surface reaction Rh(CH2CHCHCH2)* + O* ⟶ Rh(CH2CHCHCH)* + OH* on the Rh(100) slab / rev-vdW-DF2 (remark: this method puts whole depositions too far uphill) / ΔE_rxn (species adsorbed separately): -0.08 eV
the reaction CH3CHCH2* → CH3CHCH* + H* on Ir(100) / r2SCAN+rVV10//rev-vdW-DF2 (remark: not checked against measurements) / ΔE_rxn (species adsorbed separately): -0.47 eV
dissociation of adsorbed CH3N to adsorbed CH2N and H on Sc/Si-terminated ScSi(010) (unit cell with c < a < b) / optB88-vdW//rev-vdW-DF2 (remark: not checked against measurements) / ΔE_rxn (species adsorbed separately): -0.07 eV
amorphous La2O3, reaction La-O + HBr → La-Br + H-O of one molecule with one La-O bond, mean over 3 typical bonds / PBE0-D3(BJ) on r2SCAN+rVV10 geometries (remark: the same calculation in r2SCAN+rVV10 missed its lab check on reaction energies; a learned potential made the glass; the search is unsure in glasses with a metal; at some sites the attacked bond doesn't fully break; at some sites it includes a lasting rearrangement of the glass) / ΔrE relative to the infinitely separated molecule and glass, negative if exoergic: -1.47 eV
non-crystalline Al2O3 with 7.2 F atoms per square nanometre, ligand transfer F* + HCOOH → HCOO* + HF, which hands HCOO to a top Al atom (originally bonded to 2 O and 2 F), 1.11 nm² cell / ωB97M-V//r2SCAN+rVV10 (remark: not checked against measurements; one patch of a glass that a learned potential made; the ligand ends on another atom; the surface is metastable, as it has a lower form) / E(separated products) − E(most strongly bound state found): 1.16 eV
SiCl2N(CH3)2(ads) → SiClN(CH3)2(ads) + Cl(ads) on NiSi(010) (Ni/Si termination, b < a < c) / RPBE//rev-vdW-DF2 (remark: not checked against measurements) / ΔE_rxn (species adsorbed separately): -0.80 eV
WO(C2H4)Cl3(ads) → WOCl3(ads) + C2H4(ads) on W(110) / optB88-vdW//rev-vdW-DF2 (remark: this method puts whole depositions too far uphill) / ΔE_rxn (species adsorbed separately): -0.84 eV
amorphous SiO2 with one OH group to six Si (modelled as Si36O75H6), reaction Si-O + CH3OH → Si-OCH3 + H-O of one molecule with one Si-O bond, at one 1.64 Å bond picked as typical, with the attacked Si bonded to 4 O, and the leaving O to 2 Si at an angle of 132° to the bond / PBE0-D3(BJ) on r2SCAN+rVV10 geometries (remark: the same calculation in r2SCAN+rVV10 missed its lab check on reaction energies; the glass is a bond-switching model; includes a lasting rearrangement of the glass) / ΔrE relative to the infinitely separated molecule and glass, negative if exoergic: 0.81 eV